Computed values

acetylacetone (enol) adsorbed on fluorinated bixbyite Y2O3(111), with 3.1 bridging F per nm², molecular adsorbate, areal density 0.52 nm⁻² by r2SCAN+rVV10 (remark: at best metastable, as a reacted form is lower in r2SCAN+rVV10) → shortest bond from adsorbate C to surface Y 2.71 Å, shortest bond from adsorbate O to surface Y 2.36 Å, shortest bond from adsorbate C to surface O 1.45 Å